optB88-vdW predicts that SnSbO4 in I-4m2, #119 (constrained to the SnBiO4 lattice) has a DOS near E_F (about ±0.2 eV) of 0.238 states/eV per atom.

DFT (PBEsol) gives InZr3Bi5 in P6/mmm (remark: doubtful) a DOS near E_F (about ±0.2 eV) of 0.660 states/eV per atom.

r2SCAN+D3(BJ)-ATM predicts that HfZrNbSb in I4/mmm, #139 has a DOS near E_F (about ±0.2 eV) of 0.558 states/eV per atom.

WC gives TiWAlC in P-3m1, #164 a DOS near E_F (about ±0.2 eV) of 0.340 states/eV per atom.

HSE06 hybrid DFT gives Gd2C in R-3m, #166 a DOS near E_F (about ±0.2 eV) of 0.382 states/eV per atom, a spin polarization P close to the Fermi level of 24.75 % and a max. atomic spin moment m_s of 7.175 μ_B.

DFT (PBEsol) gives CaMg5Ga2 in Immm, #71 a DOS near E_F (about ±0.2 eV) of 0.366 states/eV per atom.

DFT (PBEsol) gives Pd4Cu5 in I4/mmm, #139 a DOS near E_F (about ±0.2 eV) of 0.559 states/eV per atom.

DFT-LDA gives Sn2ZrSe5Te in P3m1, #156 (constrained to the Sn2TiSe5Te lattice) a DOS near E_F (about ±0.2 eV) of 0.182 states/eV per atom.